Simulation summary

SnAlTi$_{4}$C$_{2}$ (space group P$\bar{6}$m2, no. 187), constrained to the Ti$_{4}$AlGeC$_{2}$ lattice
functional: LAK
N(E) within ~0.2 eV of E$_{F}$: 0.316 states/eV per atom

CuAl2-type Ta2Ni (space group I4/mcm)
functional: DFT (r2SCAN)
N(E) within ~0.2 eV of E$_{F}$: 0.882 states/eV per atom